Computed values

- MgZnIn (F-43m): HSE12s volume 22.4 Å³ per atom